Calculated properties

formula & space group & theory & refractive index in the long-wavelength limit & electronic part of the relative permittivity (ε$_{el}$) & real refractive index (589 nm) & Δn(λ → ∞) & refractive-index anisotropy at 589 nm & Abbe number V$_d$ \\
\hline
C$_{18}$H$_9$Cl$_2$N$_3$O$_3$ & P-1 & r2SCAN+rVV10 shifted to the HSE06 gap & 1.79 & 3.20 & 1.83 & 0.358 & 0.403 & 23 \\
RbTa(AsO$_4$)$_2$ & C2/m & r2SCAN shifted to the HSE06 gap & 1.72 & 2.96 & 1.75 & 0.037 & 0.038 & 37 \\
RbNpVO$_6$ & C2 & r2SCAN shifted to the HSE06 gap & 1.78 & 3.16 & 1.81 & 0.165 & 0.178 & 33 \\
Cu$_2$ZnF$_6$ & Pnnm & r2SCAN shifted to the HSE06 gap & 1.54 & 2.37 & 1.56 & 0.046 & 0.047 & 41 \\